Simulation summary

In₃Ga₂P₂Sb₃(11-20) surface (R3m), 6.5 Å film / r2SCAN meta-GGA / ionization potential 5.07 eV
ScAlTa₂O₈(1 0 0) surface (Cmmm), 9.7 Å film / SOGGA / ionization potential 5.98 eV